According to rev-vdW-DF2, trigonal NaLa2BiSeS (P-3m1) has a net moment of 0.00 μB per atom.